When Nb2NiSe2S4 [C2/m] is calculated with r²SCAN+rVV10, the nearest-neighbour bond length d(Ni–S) is 2.19 angstrom, the nearest-neighbour bond length d(Nb–S) is 2.47 angstrom and the nearest-neighbour bond length d(Nb–Se) is 2.64 angstrom.
We ran r²SCAN+U on 1:2 ordered perovskite Ba3NiNb2O9 and found that its nearest-neighbour bond length d(Nb–O) is 1.93 angstrom, its nearest-neighbour bond length d(Ni–O) is 2.11 angstrom and its nearest-neighbour bond length d(Ba–O) is 2.87 angstrom.
When ScTeSe4 [C2/m, No. 12] is calculated with r²SCAN+rVV10, the nearest-neighbour bond length d(Sc–Se) is 2.69 angstrom and the nearest-neighbour bond length d(Te–Se) is 2.74 angstrom.
We ran r²SCAN on HfRhGa [P-62m] and found that its nearest-neighbour bond length d(Rh–Ga) is 2.58 angstrom and its nearest-neighbour bond length d(Hf–Rh) is 2.77 angstrom.
We ran r²SCAN on TbNi2B2C [I4/mmm] and found that its nearest-neighbour bond length d(B–C) is 1.49 angstrom, its nearest-neighbour bond length d(Ni–B) is 2.08 angstrom and its nearest-neighbour bond length d(Tb–C) is 2.50 angstrom.
We ran r²SCAN on CdZnGe2As4 [I-4] and found that its nearest-neighbour bond length d(Ge–As) is 2.44 angstrom, its nearest-neighbour bond length d(Zn–As) is 2.48 angstrom and its nearest-neighbour bond length d(Cd–As) is 2.61 angstrom.
We ran r²SCAN on PtP2O7 [P2_1/c, No. 14] and found that its nearest-neighbour bond length d(P–O) is 1.52 angstrom and its nearest-neighbour bond length d(Pt–O) is 1.98 angstrom.
When BiInSe3 [R3m] is calculated with r²SCAN+rVV10, the nearest-neighbour bond length d(In–Se) is 2.68 angstrom and the nearest-neighbour bond length d(Bi–Se) is 2.82 angstrom.
We ran r²SCAN on CsCl-type YbRh and found that its nearest-neighbour bond length d(Yb–Rh) is 2.91 angstrom.
When Ca2AlO3Br [P4/nmm, No. 129] is calculated with r²SCAN+rVV10, the nearest-neighbour bond length d(Al–O) is 1.79 angstrom, the nearest-neighbour bond length d(Ca–O) is 2.25 angstrom and the nearest-neighbour bond length d(Ca–Br) is 2.97 angstrom.
We ran r²SCAN on CuO [P4_2/mmc, No. 131] and found that its nearest-neighbour bond length d(Cu–O) is 1.94 angstrom.
We ran r²SCAN+rVV10 on UCl2F [Cmcm, No. 63] and found that its nearest-neighbour bond length d(U–F) is 2.31 angstrom and its nearest-neighbour bond length d(U–Cl) is 2.90 angstrom.
When CaTi2O5 [Pbam, No. 55] is calculated with r²SCAN, the nearest-neighbour bond length d(Ti–O) is 1.81 angstrom and the nearest-neighbour bond length d(Ca–O) is 2.38 angstrom.
When Ba2IrCu [R3m, No. 160] is calculated with r²SCAN+rVV10, the nearest-neighbour bond length d(Ir–Cu) is 2.52 angstrom, the nearest-neighbour bond length d(Ba–Cu) is 3.23 angstrom and the nearest-neighbour bond length d(Ba–Ir) is 3.23 angstrom.
We ran r²SCAN+rVV10 on Nb3SeI7 [P3m1] and found that its nearest-neighbour bond length d(Nb–Se) is 2.53 angstrom and its nearest-neighbour bond length d(Nb–I) is 2.74 angstrom.
We ran r²SCAN on alpha-Ga4GeO8 and found that its nearest-neighbour bond length d(Ga–O) is 1.82 angstrom and its nearest-neighbour bond length d(Ge–O) is 1.84 angstrom.
We ran r²SCAN on sulvanite Cu3NbSe4 [P-43m, No. 215] and found that its nearest-neighbour bond length d(Cu–Se) is 2.45 angstrom and its nearest-neighbour bond length d(Nb–Se) is 2.45 angstrom.
When Ag4Bi2O5 [Pnna, No. 52] is calculated with r²SCAN, the nearest-neighbour bond length d(Ag–O) is 2.09 angstrom and the nearest-neighbour bond length d(Bi–O) is 2.10 angstrom.
When Ti(SeO3)2 [R3, No. 146] is calculated with r²SCAN+rVV10, the nearest-neighbour bond length d(Se–O) is 1.70 angstrom and the nearest-neighbour bond length d(Ti–O) is 1.95 angstrom.
We ran r²SCAN+U on SrV2O5 [Pmmn, No. 59] and found that its nearest-neighbour bond length d(V–O) is 1.65 angstrom and its nearest-neighbour bond length d(Sr–O) is 2.48 angstrom.
When rock-salt SnSe is calculated with r²SCAN+rVV10, the nearest-neighbour bond length d(Sn–Se) is 2.99 angstrom.
When benitoite-type BaSi4O9 is calculated with r²SCAN, the nearest-neighbour bond length d(Si–O) is 1.60 angstrom and the nearest-neighbour bond length d(Ba–O) is 2.77 angstrom.
When Sr4IrO6 [R-3c, No. 167] is calculated with r²SCAN, the nearest-neighbour bond length d(Ir–O) is 2.06 angstrom and the nearest-neighbour bond length d(Sr–O) is 2.46 angstrom.
When Zr3NbS8 [R-3m] is calculated with r²SCAN+rVV10, the nearest-neighbour bond length d(Nb–S) is 2.50 angstrom and the nearest-neighbour bond length d(Zr–S) is 2.55 angstrom.